Simulation summary

[r²SCAN] α-Al₂O₃ (R3̄c), Vac_O defect, defect charge of -2 (remark: such values missed their lab check, which had only other elements): initial-state chemical shift of the aluminum 2p binding energy for one atom 1.1 Å from the centre of the defect, referenced to the perfect lattice = -2.27 eV, initial-state chemical shift of the aluminum 2p binding energy for one atom 1.8 Å from the centre of the defect, referenced to the perfect lattice = -0.91 eV, initial-state chemical shift of the aluminum 2p binding energy for one atom 1.9 Å from the centre of the defect, referenced to the perfect lattice = -2.18 eV, initial-state chemical shift of the aluminum 2p binding energy for one atom 2.0 Å from the centre of the defect, referenced to the perfect lattice = -2.07 eV, initial-state chemical shift of the aluminum 2p binding energy for one atom 4.4 Å from the centre of the defect, referenced to the perfect lattice = -1.11 eV